Simulation summary

1. gas-phase dissociation InMe(CF3) → In(CF3) + CH3: ωB97M-V//ωB97X-D3(BJ) (remark: not checked against measurements) bond dissociation energy at 0 K 0.97 eV
2. removal of one chlorine atom from an isolated RhCl(OH) molecule to leave Rh(OH): CCSD(T)//ωB97X-D3(BJ) (remark: not checked against measurements) bond dissociation energy at 0 K 3.53 eV
3. RuF2 + CO dissociation channel of the isolated RuF2(CO) molecule: PBE0-D3(BJ)//ωB97X-D3(BJ) (remark: not checked against measurements) bond dissociation energy at 0 K 1.21 eV
4. TiCl(OH) + OH dissociation channel of the isolated TiCl(OH)2 molecule: r2SCAN-D4//ωB97X-D3(BJ) (remark: not checked against measurements) bond dissociation energy at 0 K 5.08 eV